AuCa₂Ge₂ in #12 was studied in MACE-MPA-0 (machine-learned potential) (remark: without LO-TO splitting), where its highest optical phonon frequency at Γ equals 206 cm⁻¹.